At the SevenNet-l3i5 (machine-learned potential) level, MgIr2Sn2 [P4/nmm, no. 129] shows a volume per atom of 20.7 Å3/atom.

According to PBEsol, NiAl2 [Fm-3m, no. 225] has a volume per atom of 14.9 Å3/atom.

According to r2SCAN, Hf4CN2 [P1, no. 1] (P1 atomic arrangement with 75% mixed pairs) has a volume per atom of 13.6 Å3/atom.

According to r2SCAN, Sn3Ge12Pb [P3m1, no. 156] has a volume per atom of 26.1 Å3/atom.

At the HSE12s level, Sr3PbCu2O6 [P-1, no. 2] (P-1 atomic arrangement with 44% mixed pairs) (remark: doubtful: this method may have relaxed the cell to another structure than the given one) shows a volume per atom of 14.7 Å3/atom.

According to PBEsol, Ru4NiSi5 [C2/m] has a volume per atom of 12.1 Å3/atom.

According to PBEsol, RbIrS2 [P63/mmc, no. 194] has a volume per atom of 20.4 Å3/atom.

At the PBEsol level, Lu8O8H7F [R3m] (at 5 GPa) shows a volume per atom of 11.2 Å3/atom.

At the rev-vdW-DF2 level, Hf3SSeTe4 [P3m1] (at 6 GPa) shows a volume per atom of 24.2 Å3/atom.

At the rev-vdW-DF2 level, SnPt3Se8 [C2/m] (remark: doubtful: it relaxed to a cell whose proportions differ from the given one's by over 8%) shows a volume per atom of 22.0 Å3/atom.

At the PBEsol level, Cu4Zn3 [Immm, no. 71] (at a pressure of 5 GPa) shows a volume per atom of 11.8 Å3/atom.

According to r2SCAN, PtPd2Al [Fmmm, no. 69] (under uniaxial strain of +2% in the [100] direction) has a volume per atom of 14.7 Å3/atom.

At the LDA level, Cs2NaCrI6 [P-3m1] shows a volume per atom of 37.7 Å3/atom.

At the MACE-MPA-0 (machine-learned potential) level, TaNi7 [P-6m2, no. 187] shows a volume per atom of 11.7 Å3/atom.

At the PET-OMat-S (machine-learned potential) level, MoAgPt [Cmmm] shows a volume per atom of 16.1 Å3/atom.

According to r2SCAN, GaAl4As4Sb [I-4m2] has a volume per atom of 24.1 Å3/atom.

At the PBEsol level, Mn3Fe3PdNi [Cmme, no. 67] shows a volume per atom of 11.9 Å3/atom.

According to HSE06, Cs2AgCuTe2 [P-6m2] has a volume per atom of 36.5 Å3/atom.

According to SevenNet-0 (machine-learned potential), Co4Sb4SeS3 [R3, no. 146] has a volume per atom of 17.1 Å3/atom.

At the PET-OMAD-S (machine-learned potential) level, titanium sesquisulfide (Ti2S3) [R-3, no. 148] shows a volume per atom of 16.9 Å3/atom.

According to rev-vdW-DF2, ScB3N4 [Imm2, no. 44] has a volume per atom of 10.4 Å3/atom.

According to PET-MAD-S 1.6 (machine-learned potential), BaSrAgCuO4 [Pmmm, no. 47] has a volume per atom of 15.0 Å3/atom.

At the SevenNet-l3i5 (machine-learned potential) level, MoAu5 [P2/m, no. 10] ((001)-plane biaxial strain: -1.6%) shows a volume per atom of 17.9 Å3/atom.

At the SevenNet-0 (machine-learned potential) level, Al2Ga3N3As2 [C2] (+1.5% biaxial strain in the (001) plane) shows a volume per atom of 15.6 Å3/atom.